Simulation summary

Task: estimate the r²SCAN result for Ag substituting for Al at the Σ3 (111)[1-10] symmetric tilt grain boundary in CsCl-type RuAl (1.62 solute atoms per nm²).
Answer: shortest Ag-Ru distance 2.73 Å, shortest Ag-Al distance 3.12 Å, Bader charge of the Ag solute -0.11 e and expansion normal to the boundary, relative to the clean one 0.04 Å